| Crystal | Symmetry | Case | Theory | Result |
|---|---|---|---|---|
| ordered Ba0.75Sr0.25O | Cmmm, orthorhombic | point defect N_O, 4h position, fractional coordinates 0.26, 0, 0.5, optimal growth conditions for forming this defect | r2SCAN with HSE06 band edges | formation energy (EF = Eg/2) 1.14 eV |
| Heusler Co2MnSb (111) | - | top layer a half layer of Mn, then Co | r2SCAN | workfunction 3.72 eV |